At the PET-OMat-S (machine-learned potential) level, LaY5C3Se3 [Cm, no. 8] shows an enthalpy of formation of -1.17 eV atom⁻¹. According to DFT-PBEsol, the (110) surface of Ba2Cd [I4/mmm] (11.9 Å film) has a near-Fermi-level density of states (DOS, window half-width ≈ 0.2 eV) of 1.104 states/eV per atom. At the LAK level, an atomically thin sheet of SiSSe [P21/c, no. 14] (2-layer slab) shows an EA of 2.99 eV. According to DFT-r2SCAN, a film, in (100) orientation, of WCo2Ni (~9 Å thick ({110} of the parent tetragonal lattice), outermost Co replaced by Ir) has an electron work function of 5.09 eV. At the rVV10 level, a substitutional Te impurity at the I site in Na2TcI6 [R-3, no. 148] (substitution level 1/24) shows a near-Fermi-level density of states (DOS, window half-width ≈ 0.4 eV) of 0.771 states/eV per atom. According to DFT-PBEsol, WCo5(10-10) surface [P-62m, no. 189] (3.8 Å slab) has a near-Fermi-level density of states (DOS, window half-width ≈ 0.2 eV) of 1.631 states/eV per atom, a spin polarisation in the vicinity of the Fermi level of -45.35 % and a largest atomic spin magnetic moment of 1.379 μ_B. According to DFT-r2SCAN, HfMoSb4(010) surface [Cm, no. 8] (7.2 Å slab) has a surface energy σ of 1.23 J m⁻². According to DFT-HSE06, ordered In0.5Ga0.5As0.5Sb0.5(110) surface [P4mm, no. 99] (16.1 Å slab) has a near-Fermi-level density of states (DOS, window half-width ≈ 0.2 eV) of 0.223 states/eV per atom. According to r2SCAN+SOC, gamma-TiAl [P4/mmm, no. 123] has a near-Fermi-level density of states (DOS, window half-width ≈ 0.4 eV) of 0.808 states/eV per atom. At the HSE03+SOC level, a sheet of ZrSe2I2 [C2/m] (2 layers) shows a calculated band gap of 1.76 eV. According to DFT-PBEsol, the (11-20) surface of YHfN2 [R-3m] (6.5 Å film) has an electron work function of 2.97 eV. At the PET-OMat-S (machine-learned potential) level, Ca2Mg3Pd [R-3m, no. 166] shows an enthalpy of formation of -0.31 eV atom⁻¹. According to r2SCAN+D3(BJ)-ATM, a neutral O vacancy (3-fold site) in BaCaRu2O8 [R-3] (36-atom cell, from the pure elements) (remark: doubtful: it includes the strain energy of another functional's geometry) has a ΔE_f of 2.29 eV. According to PBEsol+SOC, Ca2NiO4 [Fd-3m, no. 227] has a largest atomic spin magnetic moment of 1.949 μ_B and a max. abs. orbital moment on a single atom of 0.105 μ_B. At the rVV10 level, a substitutional Ru impurity at the In site in β-InSe (substitution level 1/16) shows a net spin magnetization integrated over the cell of 0.917 μ_B and a largest atomic spin magnetic moment of 0.479 μ_B. At the DFT-r2SCAN level, Fe substituting for Pt in PtAg3 [Pm-3m] (1 in 8) (remark: doubtful: the run may have ended in a false, metastable or unconverged electronic or spin state) shows a near-Fermi-level density of states (DOS, window half-width ≈ 0.4 eV) of 0.348 states/eV per atom and a spin polarisation in the vicinity of the Fermi level of -28.52 %. At the DFT-PBEsol level, HgTl [Pm-3m, no. 221] shows an enthalpy of formation of -0.02 eV atom⁻¹. According to DFT-r2SCAN, neutral Ti on the Al site in TiCoPtAl [I-4m2, no. 119] (32-atom cell, chemical potentials of the pure elements) (remark: doubtful: the cells may be in different spin or electronic states, so their differences needn't come from the stated change) has a ΔE_f of 0.89 eV. According to PET-OMat-S (machine-learned potential), TiTa5Ge3 [R3, no. 146] (remark: doubtful: the cell is unstable against strain in DFT) has a C11 of 191.3 GPa, a C12 of 114.5 GPa, a C13 of 116.7 GPa, a C33 of 249.2 GPa and a C44 of 60.26 GPa. According to BEEF-vdW, YPd6Bi [P4/mmm, no. 123] has a volume per atom of 18.1 Å³ per atom. According to DFT-r2SCAN, a substitutional P impurity at the O site (4-fold site) in BaO2F [R3m, no. 160] (substitution level 1/16) has a near-Fermi-level density of states (DOS, window half-width ≈ 0.4 eV) of 0.753 states/eV per atom. According to DFT-HSE06, a substitutional Se impurity at the Zn site in ilmenite-type ZnSiO3 (substitution level 1/8) (remark: doubtful: it includes the strain energy of another functional's geometry) has a substitution energy E_sub of 6.12 eV. At the TPSS level, Pb6Se5Te [Pmmm, no. 47] shows a calculated largest energy gap near the Fermi level of 0.280 eV and a calculated electronic gap between occupied and empty levels of 0.280 eV. According to optB88-vdW, Sc3TlB [Pm-3m, no. 221] has a near-Fermi-level density of states (DOS, window half-width ≈ 0.4 eV) of 1.027 states/eV per atom.